1. the transition state of the gas-phase ligand exchange Mo((CH3)3CN)2Cl2 + Si2H6 → MoH((CH3)3CN)2Cl + SiH3SiH2Cl, singlet path: ωB97X-D3(BJ) magnitude of the imaginary frequency 248 cm-1, Mo-Si distance (additional bond between the two reactants) 3.11 Å, Mo-Si Mayer bond order (additional bond between the two reactants) 0.19, total Hirshfeld charge on the first reactant's atoms 0.06 e
2. TS of the ligand exchange ReF6(g) + AlH3(g) → ReHF5(g) + AlH2F(g), spin doublet, elementary step 1 of 2: ωB97X-D3(BJ) magnitude of the imaginary frequency 265 cm-1, total Hirshfeld charge on the first reactant's atoms 0.16 e, net spin population on the first reactant's atoms 0.97